{"formula": "Pd2PrSi2", "sg": "I4/mmm", "case": "lithium at the palladium position (LiPd), 25% Li", "xc": "GGA-PBEsol", "remark": "not the ground state", "average nearest-neighbor distance at the 4-coordinate dopant site [angstrom]": 2.483}
{"formula": "CaWO4 (calcium tungstate)", "sg": "C2/c", "case": "antimony at the tungsten position (SbW), 1 in 4", "xc": "r²SCAN", "average nearest-neighbor distance at the 4-coordinate dopant site [angstrom]": 1.894}
{"formula": "GeSi7", "sg": "C2/m", "case": "antimony at the germanium position (SbGe), 1 in 6", "xc": "r²SCAN", "average nearest-neighbor distance at the 4-coordinate dopant site [angstrom]": 2.583, "volume change per atom [%]": 0.803}
{"formula": "B7N4P3", "sg": "Imm2", "case": "silicon at the boron position (SiB) (site 5 of 7), 14.3% Si", "xc": "r²SCAN", "average nearest-neighbor distance at the 4-coordinate dopant site [angstrom]": 2.584, "volume change per atom [%]": 12.40}
{"formula": "ZnNa2O2", "sg": "P2_1/c", "case": "lithium at the sodium position (LiNa) (site 1 of 2), 1 in 16", "xc": "r²SCAN", "remark": "doubtful: the result may have an error that comes from the set-up or the analysis", "average nearest-neighbor distance at the 4-coordinate dopant site [angstrom]": 2.166}
{"formula": "Pt5CaSb", "sg": "P-1", "case": "indium at the antimony position (InSb), 1 in 6", "xc": "GGA-PBEsol", "average nearest-neighbor distance at the 4-coordinate dopant site [angstrom]": 2.672, "volume change per atom [%]": 0.079}
{"formula": "beta-Y2Si2O7", "sg": "C2/m", "case": "Au substituting for Si, 1 in 6", "xc": "HSE", "average nearest-neighbor distance at the 4-coordinate dopant site [angstrom]": 1.992, "volume change per atom [%]": 3.322}
{"formula": "Si2CN4", "sg": "Pc", "case": "palladium at the silicon position (PdSi), 1 in 8", "xc": "r²SCAN", "remark": "doubtful: a label or description may not fit the structure that was computed", "average nearest-neighbor distance at the 4-coordinate dopant site [angstrom]": 2.018}
{"formula": "ZnGa2O4", "sg": "I41/amd", "case": "Cr substituting for Zn, 1 in 4", "xc": "r²SCAN", "average nearest-neighbor distance at the 4-coordinate dopant site [angstrom]": 2.018, "volume change per atom [%]": 1.050}
{"formula": "AgLiCl2", "sg": "I-42d", "case": "selenium at the chlorine position (SeCl), 1 in 16", "xc": "r²SCAN", "average nearest-neighbor distance at the 4-coordinate dopant site [angstrom]": 2.578, "volume change per atom [%]": -2.837}
{"formula": "SnBi2CaO6", "sg": "R3", "case": "chlorine at the oxygen position (ClO) (4-fold site), 1 in 18", "xc": "r²SCAN", "average nearest-neighbor distance at the 4-coordinate dopant site [angstrom]": 2.892, "volume change per atom [%]": 6.919}
{"formula": "alpha-cristobalite germanium dioxide", "sg": "P4_12_12", "case": "silver at the germanium position (AgGe), 1 in 8", "xc": "r²SCAN", "average nearest-neighbor distance at the 4-coordinate dopant site [angstrom]": 1.958, "volume change per atom [%]": 5.067}
{"formula": "AgAlTe2 (silver aluminum telluride)", "sg": "I-42d", "case": "tungsten at the silver position (WAg), 1 in 8", "xc": "r²SCAN", "remark": "doubtful: a missing or small moment may come from starting with too little spin, or none", "average nearest-neighbor distance at the 4-coordinate dopant site [angstrom]": 2.642}
{"formula": "KLiCrO4", "sg": "I-4", "case": "Ta substituting for Cr, 1 in 4", "xc": "r²SCAN", "remark": "doubtful: the cell's symmetry or starting geometry may have kept it from a lower structure", "average nearest-neighbor distance at the 4-coordinate dopant site [angstrom]": 1.848}
{"formula": "MnRhAsO", "sg": "P4/nmm", "case": "Cl substituting for O, 1 in 8", "xc": "r²SCAN", "average nearest-neighbor distance at the 4-coordinate dopant site [angstrom]": 2.618, "volume change per atom [%]": 4.962}
{"formula": "melilite-type CoSr2Ge2O7", "case": "antimony at the cobalt position (SbCo), 1 in 4", "xc": "GGA-PBEsol", "average nearest-neighbor distance at the 4-coordinate dopant site [angstrom]": 2.071, "volume change per atom [%]": 0.864}